Simulation summary

Ac<sub>2</sub>Ca<sub>3</sub>Sn<sub>4</sub> [P2<sub>1</sub>/c, No. 14] by r²SCAN → net spin moment 0.00 Bohr magnetons per atom